Calculations on aqueous [Pb(C4H5O6)(H2O)4]⁺ (roughly square pyramidal, singlet, ligand bound by 1 carboxyl O, protonated at alcohol O ×2 and carboxyl O; ligand, in any protonation state: L-tartrate) with ωB97M-V/SMD//B3LYP-D4 with no outer waters yield an intrinsic atomic orbital charge on Pb of 1.36 e, an intrinsic atomic orbital charge on the L-tartrate ligand of -0.68 e, a mean intrinsic atomic orbital charge per water ligand of 0.08 e and an intrinsic atomic orbital charge on the most positive H of 0.428 e.